Simulation summary

formula	space group	case	functional	remark	result
Na6Cr2O8BrCl	P4mm, no. 99	-	LDA	doubtful	mh* (harmonic average over directions) 4.479 mₑ
LiPt6Mg	P4/mmm, no. 123	-	PBE	-	average DOS within approximately ±0.2 eV of the Fermi level 0.710 states/eV per atom
GaInAlN3	P4mm, no. 99	-	PET-OMat-S (machine-learned potential)	-	average volume per atom 11.3 Å^3/atom
NiCo2S4	Fd-3m, no. 227	-	SCAN	-	average DOS within approximately ±0.4 eV of the Fermi level 0.483 states/eV per atom
ordered Cd0.5Hg0.5Br2	-	2D slab, cell parameters taken from CdHgCl4	HSE06	-	EA 4.43 eV
ordered InSe0.25S0.75	Pm, no. 6	under +3.6% shear between [001] and [010]	PBEsol	-	average nearest-neighbour interatomic distance 2.539 Å; shortest center-to-vertex distance in the In coordination polyhedron 2.511 Å; distance from indium to the furthest atom in its first coordination sphere 2.780 Å
MoN	I4/mmm, no. 139	-	optB88-vdW	-	average DOS within approximately ±0.2 eV of the Fermi level 0.455 states/eV per atom; average Fermi velocity 4.910 10⁵ m/s
MoWSSe3	P3m1, no. 156	-1.5% [0001] uniaxial strain	rev-vdW-DF2	-	unit-cell parameter a 3.271 Å; c lattice constant 12.68 Å; volumetric mass density 7.754 g/cm3; average nearest-neighbour interatomic distance 2.501 Å; shortest center-to-vertex distance in the Se coordination polyhedron 2.538 Å; distance from selenium to the furthest atom in its first coordination sphere 2.540 Å